First-principles data

formula & case & theory & remark & mean initial-state O 1s binding-energy shift (relative to the same atoms without the defect) [eV] \\
\hline
amorphous InGaZnO4 (cooled at 3 K/ps) & 13 O atoms (those within 4 Å of the defect) at interstitial H (charge -1; as H on metal; nearest metals Zn at 1.6 Å, Zn at 1.8 Å, Ga at 3.0 Å, Zn at 3.4 Å and Zn at 3.4 Å) & DFT (r2SCAN) & not checked against measurements; a learned potential made the glass; usually not the lowest form at this charge; includes a lasting rearrangement of the glass; without the cell's charged background, about 0.2 eV higher per unit of positive charge & -0.06 \\